DFT results

At the HSE06 hybrid DFT level, a neutral tungsten vacancy defect (v_W) in Ta₂WCN₂ (space group P1) (calculated in a cell of 36 atoms) shows a density of states within about 0.4 eV of the Fermi level of 0.165 states/eV per atom.

At the HSE12s level, a (110) film of LaYAgCu (about 8 Å thick, with Au for the outermost Ag) shows a work function of 3.04 eV.

According to HSE06 hybrid DFT, a thin film exposing the (112̄0) face of Co₂NiSi₃ (approximately 8 Å thick, {110} in cubic notation, with iridium replacing the outermost cobalt) has a density of states within about 0.2 eV of the Fermi level of 0.275 states/eV per atom.

At the r2SCAN meta-GGA level, Ge9C (space group Imm2) shows a volume of 20.3 Å³/atom.